Calculated properties

With DFT (PBEsol), we obtain for B4N3P in Pmm2 (+1.2% uniaxial strain along [010]) a maximum first-shell N–neighbour separation r_max of 1.665 Å and an average lateral strain of -0.192 %. With r2SCAN meta-GGA, we obtain for Hf2Zr2NbC3N2 in Imm2 (-4.5% biaxial strain in the (100) plane) a maximum first-shell N–neighbour separation r_max of 2.319 Å and an ε_⊥ (normal to the (100) plane) of 2.733 %. With DFT (PBE), we obtain for Ge3Si3N8 in Imm2 (+1.5% uniaxial strain along [100]) a maximum first-shell N–neighbour separation r_max of 2.008 Å and an average lateral strain of -0.263 %. With DFT (PBEsol), we obtain for ZrNb2MoN4 in P2/m (-1.6% uniaxial strain along [010]) a maximum first-shell N–neighbour separation r_max of 2.273 Å and an average lateral strain of 0.449 %.